HSE06+MBD (on r2SCAN+rVV10's structures) run on IO2 (diiodine tetroxide) (space group P2_1/c), scheme: MBD, parts: layers finished: exfoliation energy in HSE06+MBD = 21.7 meV/Å²